PtNi$_4$Zn$_5$ in C2/m | revTPSS (remark: doubtful: it includes the strain energy of another functional's geometry) | formation energy: -0.3 eV per atom
GePb$_2$C$_2$Sn in P3m1 | rev-vdW-DF2 | formation energy: 1.0 eV per atom
In$_6$SbAs$_5$ in P3m1 | PBE | formation energy: -0.2 eV per atom
LaCeRu$_2$Sn$_2$ in P$\bar{6}$m2 | PET-OMat-S (machine-learned potential) | formation energy: -0.4 eV per atom
RhCuAl$_2$ in Fm$\bar{3}$m | PBEsol | formation energy: -0.6 eV per atom
Cs$_2$PtC$_2$ in P$\bar{3}$m1 | LDA (remark: doubtful: it includes the strain energy of another functional's geometry) | formation energy: 0.0 eV per atom
Cs$_2$IBr in Fm$\bar{3}$m | PBEsol | formation energy: -1.8 eV per atom
W$_4$S$_5$Se$_3$ in P3m1 | PET-MAD-S 1.6 (machine-learned potential) (remark: doubtful: it includes the strain energy of another functional's geometry) | formation energy: -0.8 eV per atom
Pd$_3$Cu$_3$Sn$_2$ in R$\bar{3}$m | PW91 (remark: doubtful: it includes the strain energy of another functional's geometry) | formation energy: -0.2 eV per atom
PbAl2CGe in P3m1 | PBE | formation energy: 0.2 eV per atom
LiAuCl$_2$ in Amm2 | revPBE | formation energy: -0.9 eV per atom
Pt$_2$SeTe$_3$ in P$\bar{1}$ | WC (remark: doubtful: it includes the strain energy of another functional's geometry) | formation energy: -0.4 eV per atom
MoH in P4$_2$/mmc | PET-MAD-S 1.6 (machine-learned potential) | formation energy: 0.2 eV per atom
NaAg4Sb2 in R-3m | PBEsol | formation energy: -0.1 eV per atom
Fe5Ni3 in Im-3m | MACE-MPA-0 (machine-learned potential) | formation energy: 0.0 eV per atom
AuGa$_3$ in Pm$\bar{3}$n | optB88-vdW | formation energy: 0.0 eV per atom
HfZr$_3$S$_8$ in P$\bar{4}$m2 | r²SCAN+rVV10 | formation energy: -1.6 eV per atom
MgZnPt$_6$O$_8$ in Pm$\bar{3}$ | MACE-MPA-0 (machine-learned potential) | formation energy: -0.8 eV per atom
NaAgB$_2$Te$_4$ in I422 | PBEsol | formation energy: 0.1 eV per atom
TaVC$_2$ in R$\bar{3}$m | PBEsol | formation energy: -0.6 eV per atom
AgCu$_2$Sn in P$\bar{6}$m2 | RPBE (remark: doubtful: it includes the strain energy of another functional's geometry) | formation energy: 0.3 eV per atom
SnSiO$_4$ in P321 | r2SCAN (remark: doubtful: it includes the strain energy of another functional's geometry) | formation energy: -2.2 eV per atom
L12 NbZn$_3$ | PBE | formation energy: -0.2 eV per atom
HgZn$_7$SeTe$_7$ in Pm | r2SCAN | formation energy: -0.5 eV per atom
Y$_2$ScAlO$_6$ in P4/mmm | PW91 | formation energy: -3.2 eV per atom
Sn$_3$S$_2$Se$_4$ in C2/m | PBE+D3(BJ) | formation energy: -0.4 eV per atom
HfTiN$_2$ in P$\bar{6}$m2 | revPBE (remark: doubtful: it includes the strain energy of another functional's geometry) | formation energy: -1.7 eV per atom
B$_4$PSb$_3$ in Cm | PET-OMAD-S (machine-learned potential) | formation energy: 0.3 eV per atom
HfZrO$_4$ in P$\bar{4}$m2 | PBEsol | formation energy: -3.5 eV per atom
TiWCN in R3m | WC | formation energy: -0.9 eV per atom
Hf2ZrGeSe8 in R3m, No. 160 | MACE-MPA-0 (machine-learned potential) | formation energy: -0.8 eV per atom
Cd$_4$Mn$_2$S$_3$Se$_3$ in P3m1 | r2SCAN | formation energy: -0.8 eV per atom